Computed values

With SCAN0, we obtain for ZnSc2SnN4 in I-4 a computed band gap of 4.28 eV.